DFT results

Calculations on aluminum nitride (F$\bar{4}$3m) with PBEsol0 yield a calculated electronic band gap of 5.20 eV. In the lab, AlN (F-43m) shows a band gap of 5.34 eV (zinc blende, indirect). Calculations on Li$_{4}$In$_{2}$SbAs (Pmma) (2 + 2 superlattice) with DFT-PBEsol (remark: doubtful) yield a DOS within ~0.4 eV of E$_{F}$ of 0.314 states/eV per atom. With PBE+D3(BJ), we obtain for a nanosheet of bismuth sulfide (two layers, parallel, S over a deeper S) an interlayer binding energy E$_{b}$ of the two sheets of 0.345 J/m^2. With rSCAN, we obtain for W$_{4}$S$_{4}$Se$_{3}$Te (Pm) an average electron effective mass of 0.45 m_0.